DFT results

Compound	Space group	Case	Method	Remark	Result
interstitial C near the interface of amorphous SiO2 on amorphous InGaZnO4	-	1.4 Å into the amorphous InGaZnO4 from interface 2, bonded to 1 Ga + 2 O at charge +2, bonded to 2 O + 1 Zn at charge 0	HSE06	one site in one model; includes a wider rearrangement of the stack; the defect moves or rebonds away from this site; not converged with the cell's size; this method missed its lab check	U_eff (q = +1) -1.67 eV
ligand redistribution SnCl2(g) + SiF4(g) → SnClF(g) + SiClF3(g)	-	-	ωB97M-V//ωB97X-D3(BJ)	not checked against measurements	enthalpy of the singlet transition state for step 1 of 2 relative to the separated reactants at 298 K 47.4 kJ mol⁻¹
wurtzite gallium nitride	P6_3mc, No. 186	Mo interstitial (Mo_{i}), defect charge +1, electron spin 1/2, point symmetry close to C_3v	PBEsol on HSE06 geometries	-	total net spin on gallium atoms 0.07 electrons; total net spin on molybdenum atoms 0.72 electrons; total net spin on nitrogen atoms 0.21 electrons
amorphous In-Ga-Zn oxide (In:Ga:Zn = 1:3:6)	-	O atom (of those within 4 Å) whose 1s level changes most at an O vacancy (charge +2)	r²SCAN with half a core hole	such values missed their lab check; a learned potential made the glass; some sites aren't minima in HSE06; most sites include a lasting rearrangement of the glass	normalized first moment of the O K-edge XAS (528 to 548 eV, 1 eV broadening, aligned to the measured ZnO peak), averaged across the 3 sites with bonds to 1 Ga and 2 Zn 539.11 eV; normalized first moment of the O K-edge XAS (528 to 548 eV, 1 eV broadening, aligned to the measured ZnO peak), averaged across the 6 sites with bonds to 1 Ga and 3 Zn 538.83 eV; 4-site mean of the normalised first moment M1/M0 of the O K-edge XAS for absorbers bonded to 1 In, 1 Ga and 1 Zn (528–548 eV integration window, 1 eV broadening, calibrated against the measured ZnO peak) 538.74 eV; 7-site mean of the normalised first moment M1/M0 of the O K-edge XAS for absorbers bonded to 1 In, 1 Ga and 2 Zn (528–548 eV integration window, 1 eV broadening, calibrated against the measured ZnO peak) 538.78 eV; normalized first moment of the O K-edge XAS (528 to 548 eV, 1 eV broadening, aligned to the measured ZnO peak), averaged across the 3 sites with bonds to 1 In and 3 Zn 538.82 eV; center of gravity of the O K-edge absorption from 528 to 548 eV (mean of the 3 sites coordinated to 4 Zn, 1 eV broadening, energy scale calibrated to the measured ZnO peak) 538.80 eV
Ag diffusion along the Cu(111)/O-terminated α-quartz SiO2(0001) coincidence interface	-	4:1 coincidence cell, rotation angle 0°, SiO2 strained by 2.8% and 2.8%	PBEsol	the same calculation in r2SCAN missed its lab check; an idealized interface	solute segregation energy from the preferred site in bulk copper (negative for binding) -0.42 eV
atomic I adsorbed on Si-terminated IrSi(011) (axes b < a < c) precovered with 19.1 Ir per nm²	-	1.57 nm² cell	RPBE//rev-vdW-DF2	the same calculation in rev-vdW-DF2 missed its lab check on clean surfaces; the surface itself rearranges	adsorption energy ΔE_ads (exothermic negative) -2.44 eV; change in adsorbate binding energy from the clean surface (positive = weakened, negative = strengthened) -0.30 eV
amorphous indium gallium oxide with an atomic In:Ga ratio of 2:1	-	In atom (bonded to 6 O at 2.07 to 2.42 Å), quenched, defect-free, sample ID 5	LAK on r²SCAN geometries	such values missed their lab check, which had only other elements; a learned potential made the glass	¹¹⁵In quadrupolar coupling constant C_Q 169 MHz
Cl_O in amorphous Ga-Zn oxide (Ga:Zn = 5:1)	-	EF = E_CBM, μ referenced to ½Cl2 and ½O2	HISS	a learned potential made the glass; not checked against measurements	formation energy standard deviation among defect sites, charge +1 0.64 eV; formation energy standard deviation among defect sites, charge -1 0.81 eV
4H-silicon carbide	P6_3mc, No. 186	O–Mg defect pair (O_{i}–Mg_{Si}), 4H polytype, charge -1, spin 1/2, on the quasi-cubic site of Si, about Cs symmetry, nucleus: O with 1 C at 1.35 Å, 1 Si at 1.63 Å and 1 Mg at 1.94 Å, part of the defect, 1.35 Å from the atom with the most spin	HSE06	-	l = 1 component of the spin population in the atom's PAW sphere 0.064 electrons
amorphous gallium zinc oxide with an atomic Ga:Zn ratio of 1:1	-	mean spectrum of 8 random O atoms, pristine structure from quench run 8, 1 eV line broadening, absolute energy scale set by the measured peak of ZnO	r²SCAN with a full core hole	such values missed their lab check; a learned potential made the glass	O K-edge XANES onset energy at σ = 0.25 Mb 532.54 eV; E_centroid (O K-edge XAS, 528–548 eV) 538.54 eV; position of the only O K-edge absorption peak 534.8 eV
gas-phase reaction of RhF6 with (CH3)2NNH2 to form Rh(CH3N(CH3)NH)F5 by proton transfer and HF elimination	-	-	ωB97X-D3(BJ)	a species has a lower, rearranged form	entropy change of the reaction at 298 K and 1 bar -2.7 J/(mol K); ZPE correction to ΔH_rxn -7.3 kJ mol⁻¹
SiH3SiH2 adsorbed on Si-terminated NbSi2(10-12) precovered with 13.7 Si per nm²	-	1.53 nm² cell	rev-vdW-DF2	the layer has a lower arrangement that the search missed	adsorbate net charge from Bader charge analysis 0.07 e; change in work function due to adsorption -0.17 eV; harmonic ν_max of the adsorbate 2153 cm⁻¹
zinc-blende GaAs	F-43m	interstitial Pt, charge 0, atom: Ga with 4 As at 2.41 to 2.64 Å and 1 Pt at 2.46 Å, 2.5 Å from the defect	r²SCAN ΔSCF	such values missed their lab check, which had only other elements; one k-point can split like atoms by about 0.3 eV	change in gallium 2p binding energy from its perfect-crystal value -0.14 eV; Ga 2p initial-state CLS vs. defect-free bulk -0.08 eV; core-hole screening component of the gallium 2p XPS chemical shift vs. the defect-free crystal -0.06 eV
the aqueous cleavage of the Zr-O bond of Zr(OH)3-OZr(OH)3 (a cluster model of ZrO2) by F⁻	-	6 further explicit waters, etchant at 1 mol/L, a path on which the metal first binds the new group	B3LYP-D4/C-PCM	this method missed its lab check; the metal has fewer neighbors than in many solids, so may react far more easily than its film; the metal may hold too few waters; ωB97M-V's barriers on metals are below measured ones; forms with a further bridge, which can be much lower, were left out	free-energy increase ΔG at 25 °C between the two states identified by ωB97M-V as setting the barrier 50.4 kJ mol⁻¹
monoclinic hafnium oxide	-	H–Nb defect pair (H_{i}–Nb_{Hf}), charge state +1, total spin 1/2, approximate point group C1	HSE06	-	total net spin on hydrogen atoms 0.02 electrons; total net spin on hafnium atoms 0.03 electrons; total net spin on niobium atoms 0.77 electrons; total net spin on oxygen atoms 0.19 electrons
rocksalt magnesium oxide	-	Hf on the Mg site (Hf_{Mg}), net charge +1, 1 unpaired e⁻, 1E20 defects/cc, free-carrier scattering omitted	PBEsol (partly with r²SCAN force constants) + T-matrix and Boltzmann transport	the same calculation in r2SCAN missed its lab check on dopants that give free carriers; the defect's scattering is probably a little low; leaves out scattering by the defect's spin or reorientation; the force constants are rough; sensitive to a small gap between the defect's levels	mean defect-induced phonon scattering rate at 2 THz 16 ns⁻¹; mean defect-induced phonon scattering rate at 3 THz 220 ns⁻¹; mean defect-induced phonon scattering rate at 4 THz 570 ns⁻¹; mean defect-induced phonon scattering rate at 6 THz 140 ns⁻¹; mean defect-induced phonon scattering rate at 8 THz 90 ns⁻¹; mean defect-induced phonon scattering rate at 12 THz 170 ns⁻¹